amorphous phase of InGaZnO4 (3 K/ps quench), In atom (bonded to 4 O; 3.80 Å from the defect) at an O vacancy (charge +2; the missing O was bonded to 2 In, 1 Ga and 1 Zn; nearest metals Zn at 2.0 Å, In at 2.4 Å, Ga at 2.6 Å, In at 2.8 Å and Zn at 3.2 Å) | r2SCAN (remark: not checked against measurements; a learned potential made the glass; without the cell's charged background, about 0.2 eV higher per unit of positive charge; with the core hole its sign may differ) | initial-state In 1s binding-energy shift (relative to its element's mean in the defect-free film) 0.97 eV | initial-state In 1s binding-energy shift (relative to the same atom without the defect) 0.18 eV